Simulation summary

formula, space group, theory, result
Ni2O4Zn, "I41/amd, No. 141", DFT (r2SCAN), net magnetic moment μ 0.3 μB/atom
FeIK2O6, "Fm-3m, No. 225", hybrid DFT (HSE06), volume 12 Å3/atom